First-principles data

crystal	case	functional	remark	shortest bond from adsorbate Ru to surface Ru [Å]	smallest bond length between C of the adsorbate and Ru of the surface [Å]	smallest bond length between O of the adsorbate and Ru of the surface [Å]	largest Ru-C bond length inside the adsorbate [Å]	largest C-O bond length inside the adsorbate [Å]	r(Ru–O) within the adsorbate [Å]
Ru(CO)4 adsorbed on Ru(0001) with an H precoverage of 3.9 nm⁻²	in-plane cell area 1.02 nm²	rev-vdW-DF2	a ligand is bound by another atom than usual; an adsorbed state may be short-lived; the search may have missed a lower arrangement of the layer	2.63	2.09	2.20	2.01	1.25	2.32